The (1 0 9) face of ZrNi3P3 (zirconium nickel phosphide) in #139 (spin-unpolarized) was studied in r²SCAN, where its E_surf equals 1.0 J/m2.

Within PBEsol, the (10-14) face of ScHfN2 (scandium hafnium nitride) in #166 is found to have an E_surf of 1.6 J/m2.